* cubic TiAl$_{3}$: PET-OMAD-S (machine-learned potential) (remark: without LO-TO splitting) ω$_{max}$(Γ) 337 cm⁻¹
* cubic Ba$_{2}$ScHfO$_{6}$ (space group Fm$\bar{3}$m): LDA (remark: without LO-TO splitting) ω$_{max}$(Γ) 774 cm⁻¹
* tetragonal AgScS$_{2}$ (space group P$\bar{4}$m2): PBEsol (remark: without LO-TO splitting) ω$_{max}$(Γ) 345 cm⁻¹
* ZrO (space group P4/nmm): HSE06 (remark: without LO-TO splitting) ω$_{max}$(Γ) 498 cm⁻¹